Simulation summary

At the LDA level, wurtzite GaN containing 33.3 at.% neodymium relative to total cations (stress-free, one quasi-random Ga32Nd16N48 cell) (remark: not checked against measurements) shows a low-frequency dielectric constant for E ⊥ c, clamped cell of 13.89 and a static dielectric constant along c at fixed strain of 16.75.

According to BEEF-vdW on rev-vdW-DF2 geometries, an ordered monolayer of the carboxylic acid C12H25NO2 (R-COOH → RCOO* + H*, R = 11-aminoundecyl, H* on a surface anion) on bare (10-10) surface of AlN (2.59 molecules per nm², 2 per cell) (remark: this kind of calculation missed its lab check; such changes were mostly too negative) has a work function shift ΔΦ on coating (vacuum-level step, excluding band bending) of -1.34 eV.

According to RPBE//rev-vdW-DF2, the reaction TaH3(NH3)Cp2* → TaH3Cp2* + NH3* on N-terminated ε-TaN(10-11) (remark: an adsorbate's ring lies on the surface, and has nearly left its metal) has an activation barrier relative to the adsorbed reactant of 0.60 eV.

At the PBEsol on r2SCAN+rVV10 geometries level, an orthorhombic (Pca2_1) Hf₀.₅Zr₀.₅O₂(001) ferroelectric capacitor with N-terminated TiN(111) electrodes at zero bias (8 cation planes thick, ordered alloy, rock-salt TiN strained to fit the film, abrupt single-domain model, polarization counted from cubic fluorite, with 1/2 O added for each outermost cation at its top interface, polarized toward the top interface) (remark: not checked against measurements; an electrode reconstructed; an electrode reconstructed in the reference capacitor) shows a top-interface CBO shift from the stoichiometric-interface value of -1.48 eV.

According to HSE06 on r2SCAN+rVV10 geometries, rock salt AlN with Be on 25% of the cation sites and Hf on 25% of the cation sites (stress-free, one quasi-random Al24Be12Hf12N48 cell) (remark: this method missed its lab check) has a theoretical energy gap (counting any defect levels) of 2.89 eV.

At the PBEsol (partly with r2SCAN force constants) + T-matrix level, molybdenum replacing aluminum (Mo_{Al}) in alpha-Al₂O₃ (neutral, 3 unpaired electrons) (remark: not checked against measurements; leaves out scattering by the defect's spin or reorientation) shows a minimum resonant phonon-scattering frequency, sharp or broad, from the phase shifts δ(ω) of 5.4 THz.

At the r2SCAN level, a Ga atom (bonded to 4 O; to 5 O without the defect; 2.08 Å from the defect) at an O vacancy with one H 5.5 Å away (charge +1; as H on metal; the missing O was bonded to 1 In and 2 Ga; the metals nearest to the vacant site are Ga at 1.8 Å, Ga at 2.1 Å, In at 2.3 Å, Ga at 2.8 Å and Ga at 3.3 Å) in amorphous In-Ga-Zn oxide (In:Ga:Zn = 2:3:1) (remark: such values missed their lab check; a learned potential made the glass) shows a gallium-71 quadrupolar coupling C_Q of -18.1 MHz and a quadrupolar asymmetry parameter ηQ of 0.77.

According to r2SCAN + T-matrix and Boltzmann transport, substitutional calcium (Ca_{C}) in cubic C (space group Fd-3m) (charge +2, 2 unpaired electrons, no free-carrier scattering, 1e20 defects/cm³) (remark: this method missed its lab check on dopants that give free carriers; leaves out scattering by the defect's spin or reorientation; may not be converged in the phonon mesh; rough, as its spin state depends on the k-points) has a relative decrease in lattice thermal conductivity κL at 300 K of 80 % and an additional thermal resistivity at 300 K of 1.7 m K/kW.

At the r2SCAN level, sodium replacing iridium (Na_{Ir}) in cubic AlIr (space group Pm-3m) (remark: not checked against measurements; the ideal crystal is unstable in this method) shows a heat of solution of sodium (references: bulk Na and bulk Ir) of 2.78 eV.

At the HSE06 ΔSCF on r2SCAN geometries level, a Ga atom (neighbours O at 1.86, 1.87, 1.96 and 2.18 Å; H at 1.55 Å; nearest metal Ga at 2.77 Å; 1.55 Å from the defect) at interstitial H (charge -1; as H on metal; nearest metals Ga at 1.6 Å, Ga at 2.1 Å, Ga at 2.5 Å, Ga at 3.0 Å and Ga at 3.7 Å) in amorphous GaZnO_x (Ga/Zn = 5/1) (remark: not checked against measurements; a learned potential made the glass; usually not the lowest form at this charge; includes a lasting rearrangement of the glass; without the cell's charged background, about 0.2 eV higher per unit of positive charge) shows a core-electron binding energy shift ΔCEBE of Ga 2p from the Ga mean in the defect-free film of -0.48 eV.

According to HSE06 on r2SCAN geometries, an O atom (bonded to 1 Ga and 3 Zn; 3.39 Å from the defect) at an O vacancy (charge +2; the missing O was bonded to 2 In and 1 Zn; nearest metals In at 2.3 Å, In at 2.5 Å, Zn at 2.8 Å, Ga at 2.9 Å and Ga at 3.0 Å) in amorphous In-Ga-Zn oxide (In:Ga:Zn = 2:1:3) (remark: such values missed their lab check; a learned potential made the glass) has a ¹⁷O quadrupole coupling C_Q (eQV_zz/h) of -3.16 MHz.

At the r2SCAN level, a Si vacancy with added H near the interface of pseudomorphic Si0.5Ge0.5 on Si(001) (3.4 Å into the Si from interface 1) (remark: one site in one model; this method missed its lab check) shows a d(Si-H), q = -1 of 1.483 Å, a ν̃_harm(Si-H), charge state -1 of 2166 cm-1, a Si-H stretching-mode wavenumber including anharmonicity, charge state -1 of 2067 cm-1, a harmonic Si-D stretching-mode wavenumber in the -1 charge state of 1558 cm-1 and an anharmonic Si-D LVM wavenumber, q = -1 of 1508 cm-1.

At the TASK level, extra O atom at an interstitial site near the amorphous Al₂O₃/amorphous InGaZn₄O₇ interface (4.3 Å into the amorphous InGaZn4O7 from interface 1, bonded to 1 Ga + 1 In + 2 Zn at charge 0, bonded to 2 Al + 1 In + 1 Zn at charge -2) (remark: one site in one model; shallow levels aren't counted; includes a wider rearrangement of the stack; the defect moves or rebonds away from this site; its depth differs with its charge) shows a stable charge state at the VBM of amorphous InGaZn₄O₇ of 0.00 e and a stable charge state with the Fermi level at the conduction band minimum of a-InGaZn₄O₇ of -2 e.

At the PBEsol on rescaled r2SCAN geometries level, a free-standing 1.35 nm thick (100) film of HfN (space group Fm-3m) (6 atomic layers, 300 K, current along [001]) (remark: not checked against measurements) shows a Sharvin conductance per unit width of 14.8 G₀/nm, an area-specific ballistic conductance G_bal/A of 0.852 ×10¹⁵ S/m², an area-normalized ballistic conductance relative to bulk of 0.790 and a conductivity ratio σ/σ_bulk assuming equal, constant relaxation times of 0.731.

According to harmonic transition-state theory on r2SCAN+rVV10//rev-vdW-DF2, the reaction Ru(MeCp)2* → Ru(MeCp)* + (MeCp)* on Ru(0001) precovered with 1.3 (MeCp) per nm² (1.59 nm² cell) (remark: the same calculation in rev-vdW-DF2 missed its lab check on clean surfaces' barriers; DFT didn't follow the whole path; may be too fast, as any rise to the separated fragments isn't counted) has a 200 °C forward rate constant, log10(k/s⁻¹) of -2.5, a 300 °C forward rate constant, log10(k/s⁻¹) of 0.3, a 400 °C forward rate constant, log10(k/s⁻¹) of 2.2 and a common logarithm of the reaction probability per surface collision from the gas phase at 300 °C, layer blocking not included of -5.5.

According to r2SCAN+rVV10, a surface O atom (bonded to 3 Y, and to Zn of the adsorbate; 0.2 Å below the adsorbate-free surface's top heavy atom) beside the adsorbed product of the step O-H* + ZnEt2 → O-ZnEt* + C2H6 on hydroxylated bixbyite Y2O3(111), with 3.1 bridging OH per nm² (coverage 0.52 per nm²) (remark: the product may have lower forms) has an O-Y bond length (min) of 2.30 Å, a maximum O–Y bond length of 2.59 Å and a surface–adsorbate O–Zn bond length of 1.91 Å.

At the r2SCAN level, an O atom (bonded to 3 Ga; 2.91 Å from the defect) at an O vacancy holding two H (charge +2; as one H on metal and a hydroxyl; the missing O was bonded to 3 Ga; nearest metals Ga at 1.9 Å, Ga at 2.0 Å, Ga at 2.4 Å, In at 3.3 Å and Ga at 3.3 Å) in amorphous InGaO_x (In/Ga = 1/1) (remark: such values missed their lab check; a learned potential made the glass) shows a ¹⁷O quadrupole coupling C_Q (eQV_zz/h) of 6.18 MHz and a quadrupolar asymmetry parameter ηQ of 0.17.

At the r2SCAN-D4/SMD//B3LYP-D4 level, the hydrolysis of the Si–O bond of Si(CH₃)₂(OH)-OH (a low-k organosilicate cluster model) in aqueous solution (3 further explicit waters, in pure water, an alternative to the lowest path found, direct path with no adduct) (remark: this method missed its lab check) shows a largest free energy barrier at 25 °C measured from the reactants or any preceding minimum of 130.4 kJ mol⁻¹.

According to PBEsol on HSE06 geometries, nickel replacing lanthanum (Ni_{La}) in hexagonal La₂O₃ (space group P-3m1) (charge -1, spin 1, about C3v symmetry, nucleus: O with 1 Ni at 2.00 Å and 3 La at 2.33 Å, 2.0 Å from the atom with the most spin) has an isotropic part of the ¹⁷O hyperfine tensor of -16.8 MHz, a uniaxial hyperfine constant b of the oxygen-17 nucleus (A∥ = a + 2b) of -9.41 MHz, a ¹⁷O quadrupole coupling constant of -4.13 MHz and a ∫(ρ↑ − ρ↓) dV over the atom's Voronoi cell of 0.118 electrons.

At the ωB97M-V//r2SCAN+rVV10 level, SiH2(NEt2)2 adsorbed on bare β-Ga2O3(010) (coverage 0.49 per nm², reacted: split into SiC8H21N2 (on Ga and O) and H (on Ga), 1 Si-H bond opened) (remark: not checked against measurements; the surface is metastable, as it has a lower form; other products may be lower) shows a reaction energy for chemisorption from the gas, with reaction at the surface (negative = exothermic) of -4.04 eV.

At the ωB97M-V/C-PCM//B3LYP-D4 level, Si–Si bond rupture in aqueous medium with HF₂⁻ as the etching species (silicon represented by the cluster Si(OH)₃–SiF₃) (3 further explicit waters, etchant at 1 mol/L, associative path) (remark: this method missed its lab check) shows a Gibbs free energy of the reactant complex relative to the separated reactants at 25 °C of 0.8 kJ mol⁻¹, a ΔG‡(TS1) vs. separated reactants (Si–F formation, 25 °C) of 22.9 kJ mol⁻¹, a ΔG(INT1, adduct) at 25 °C relative to separated reactants of -5.4 kJ mol⁻¹, a ΔG_TS2 (Si-Si breaking, T = 25 °C, relative to the free reactants) of 9.1 kJ mol⁻¹, a Gibbs energy of the 2nd intermediate with respect to the infinitely separated reactants at 25 °C (bond ruptured, new group attached to the centre) of -24.4 kJ mol⁻¹ and a free-energy change from the separated reactants to the third transition state at 25 °C (formation of the Si-O bond and transfer of 2 H) of -12.3 kJ mol⁻¹.

At the HSE06 level, Cd on Ga's site next to interstitial H in zinc-blende GaP (space group F-43m) (in its lowest form at each charge) (remark: the pair may not be bound; not checked against measurements) shows a (2-/0) transition level above the valence band of 1.97 eV, a d(ET − EV)/dp, 0/-2 level of -17 meV/GPa and a pressure derivative of the (0/-2) level depth below the conduction-band minimum of -3 meV/GPa.

According to RPBE//rev-vdW-DF2, Ir(hfac)(CO)2 adsorbed on Ir(211) precovered with 2.2 Si per nm² (1.82 nm² cell, hfac: hexafluoroacetylacetonate) (remark: the same calculation in rev-vdW-DF2 missed its lab check on clean surfaces; an adsorbed state may be short-lived; it binds differently on the clean surface) has a ΔE_ads relative to the clean surface (positive = weaker adsorption) of 0.83 eV.

At the HSE06 + one-dimensional multiphonon theory level, the fluorine interstitial (Fᵢ) in monoclinic ZrO₂ (space group P2₁/c) (net spin 2 μB at charge +1 and 1 μB at charge 0, in a metastable form at charge 0) (remark: the same atoms are lower as another defect; the host also self-traps holes; from an extrapolated curve; such values missed their lab check badly, and real capture can be far faster) shows a direct nonradiative multiphonon hole capture cross section at T = 150 K, initial charge state 0 of 3.6e-15 cm².